Simulation summary

Crystal	Space group	Case	Theory	Average volume per atom [Å³ per atom]
ordered PuAs$_{0.75}$P$_{0.25}$	Pm$\bar{3}$m	under biaxial strain of +1% in the (001) plane	CHGNet 0.3.0 (machine-learned potential)	24.4